| formula | symmetry | functional | computed band gap [eV] |
|---|---|---|---|
| Cu4Pd5W | P4/mmm | DFT-HSE06 | 0.00 |